Within r²SCAN+SOC, neutral antisite Mg on the Cd sublattice in MgCdTe₂ [C2/m, no. 12] (pure-element reservoirs, 48-atom supercell) (remark: doubtful: it includes the strain energy of another functional's geometry) is found to have an energy of formation of -1.2 eV. A neutral F interstitial in CaLa2CoO6 [R-3] (30-atom cell, from the pure elements) was studied in r²SCAN (remark: doubtful: the run may have ended in a false, metastable or unconverged electronic or spin state), where its energy of formation equals -1.7 eV. Within r²SCAN, a neutral Co vacancy (next to 12 Co) in TiCo₇ [Fm-3m, no. 225] (supercell size: 32 atoms, chemical potential limit: Ti-rich) (remark: doubtful) is found to have an energy of formation of 2.0 eV. Within r²SCAN+D3(BJ), a neutral Te interstitial in HfZr3Se6Te2 [P3m1] (36-atom cell, from the pure elements) is found to have an energy of formation of 2.4 eV. Within r²SCAN+D3(BJ), neutral antisite Hf on the Nb sublattice in HfNbTe₄ [P-3m1, no. 164] (pure-element reservoirs, 24-atom supercell) is found to have an energy of formation of -1.3 eV. Within PBEsol+D3(BJ), neutral antisite Mg on the Zn sublattice (site 4 of 4) in MgHgZn₄S₆ [P3m1, no. 156] (pure-element reservoirs, 36-atom supercell) (remark: doubtful: it includes the strain energy of another functional's geometry) is found to have an energy of formation of -1.6 eV. Within PBEsol, a neutral Ni vacancy (4-fold site) in La₂Ni₃IrGe₄ [P4mm, no. 99] (pure-element reservoirs, 30-atom supercell) is found to have an energy of formation of 1.0 eV. The neutral Rh self-interstitial in LaRh₂P₂ [P3₂21, no. 154] (pure-element reservoirs, 30-atom supercell) was studied in HSE06 (remark: doubtful: it includes the strain energy of another functional's geometry), where its energy of formation equals -0.1 eV. Within r²SCAN+rVV10, neutral antisite Mn on the Ir sublattice in MnIrPt₂ [P4/mmm, no. 123] (pure-element reservoirs, 32-atom supercell) (remark: doubtful: the run may have ended in a false, metastable or unconverged electronic or spin state) is found to have an energy of formation of -1.0 eV. A neutral Ge-on-Pd antisite in La2PdGe2 [C2/m] (30-atom cell, from the pure elements) was studied in rev-vdW-DF2 (remark: doubtful: it includes the strain energy of another functional's geometry), where its energy of formation equals 0.7 eV. Within PBEsol, a neutral Y-on-Ir antisite in SrYIr4 [F-43m] (24-atom cell, from the pure elements) is found to have an energy of formation of 1.1 eV. A neutral Cu vacancy in RuCo₂Cu [P4/mmm, no. 123] (pure-element reservoirs, 32-atom supercell) was studied in MACE-MPA-0 (machine-learned potential), where its energy of formation equals 1.6 eV. Within MACE-MPA-0 (machine-learned potential), neutral antisite Cu on the Mo sublattice (next to 9 Al and 3 Cu) in Mo₂CuAl₉ [P312, no. 149] (pure-element reservoirs, 36-atom supercell) is found to have an energy of formation of 1.0 eV. Neutral antisite Hf on the vanadium sublattice (site 1 of 4) in HfV₈W₃ [P3m1, no. 156] (pure-element reservoirs, 36-atom supercell) was studied in r²SCAN+rVV10, where its energy of formation equals 1.4 eV. Within HSE06+D3(BJ), neutral antisite S on the Se sublattice (site 3 of 3) in Pt₅S₄Se₃Te₃ [P1, no. 1] (pure-element reservoirs, 30-atom supercell) (remark: doubtful: it includes the strain energy of another functional's geometry) is found to have an energy of formation of 0.0 eV. A neutral Au vacancy (site 4 of 5) in Au5In6Sb4 [P1] (30-atom cell, from the pure elements) was studied in PBEsol, where its energy of formation equals 0.8 eV.